Simulation summary

Formula & Space group & System & Method & Remark & Average DOS within approximately ±0.4 eV of the Fermi level [states/eV per atom] \\
\hline
Mg4Pd2GaAl & P-6m2 & - & DFT-HSE06 & doubtful & 0.236 \\
BaPt$_{3}$As & C2/c & Pd substituting for Pt (9-fold site), 1/18 substitution & BEEF-vdW & - & 0.469 \\
Ta$_{2}$V$_{2}$GeSi & P4mm & Al substituting for Ge, 1/4 substitution & DFT-r2SCAN & - & 0.482 \\
D022 NbPd$_{3}$ & - & Cd substituting for Nb, Cd doping level: 20% & DFT (LDA) & - & 0.567 \\
Y4AsPSe2 & P2/m & neutral Se-on-As antisite, 32-atom cell & DFT-PBEsol & - & 0.328 \\
Mg$_{2}$WRh$_{3}$ & P4/mmm & - & optPBE-vdW & - & 0.618 \\
CaW2B6 & Immm & neutral N interstitial, 27-atom cell & r2SCAN+rVV10 & - & 0.253 \\
Co$_{2}$AlSi$_{2}$ & P$\bar{3}$m1 & - & DFT (LDA) & - & 0.335 \\
NbWMo$_{2}$Se$_{8}$ & Cm & neutral Se on the Mo site (site 2 of 2), 24-atom supercell & HSE12s & - & 0.318 \\
Ba$_{5}$TaN$_{4}$F$_{2}$ & Cm & - & DFT-r2SCAN & - & 0.199 \\
MgRh2Al & P4/mmm & In substituting for Mg, 1 in 8 & DFT-r2SCAN & - & 0.268 \\
Zr$_{3}$Rh$_{2}$PdAl$_{3}$ & P31m & Mn substituting for Rh, 1/6 substitution & r2SCAN-L & - & 0.552 \\